First-principles data

We ran r²SCAN ΔSCF on r²SCAN+rVV10 geometries on a surface O atom (bonded to H and Si, and to Hf of the adsorbate; level with the adsorbate-free surface's top heavy atom) beside the adsorbed product of the step O-Hf(NEt2)3* → O-Hf(NEt2)(NEtCHMe)* + HNEt2 (earlier: Hf(NEt2)4 binds at O-H and loses NEt2 as HNEt2) on hydroxylated α-cristobalite SiO2(101) (single silanols, 4.9 OH/nm²) (adsorbate coverage of 0.61 per nm²) (remark: its lab check passed, but had no case like this; the product may have lower forms) and found that its O 1s core ionization energy (relative to the vacuum level of the surface with no adsorbate, calibrated using one experimental peak) is 539.65 eV, its binding energy offset of the oxygen 1s photoemission peak from the substrate's own peak is 1.68 eV, its O 1s initial-state shift vs. the substrate line is 1.57 eV and its final-state term of ΔEB(O 1s) relative to the substrate peak is 0.11 eV.